Simulation summary

interstitially incorporated O$_{2}$ molecule in amorphous indium-zinc oxide (In:Zn molar ratio of 2:1), at a site beside a void where it rests at charge 0 as a triplet O2 molecule, with O bonded to Zn at 2.20 Å, and O bonded to Zn at 2.22 Å / DD-PBE0 (remark: a learned potential made the glass; not checked against measurements, and a related check on crystals missed; one site in one model) / (0/-2) transition level below the conduction band: 1.05 eV